Simulation summary

* tetragonal perovskite lead titanate, Pb interstitial (Pb_i): r²SCAN with HSE06 band edges (remark: further charges may be stable) unpaired-spin count for q = +4 0.00, unpaired-spin count for q = +3 1, unpaired-spin count for q = +2 0.00, unpaired-spin count for q = +1 1, unpaired-spin count for q = 0 0.00
* PdSiS3 [C2/m], (100) slab, top layer S, then S and Pd: r²SCAN+rVV10 surface energy σ 0.2 J m⁻²
* In2TeS2 [I4_1md], neutral S vacancy (VS), under sulfur-rich conditions: r²SCAN+rVV10 formation energy before relaxation 2.93 eV, total magnetic moment change ΔM 0.0 μB
* AlAg2BS4 [I-4], Al vacancy (VAl): r²SCAN with HSE06 band edges (−3/−2) triple acceptor level above the valence band 1.80 eV, (−3/−2) triple acceptor level below the conduction band 1.43 eV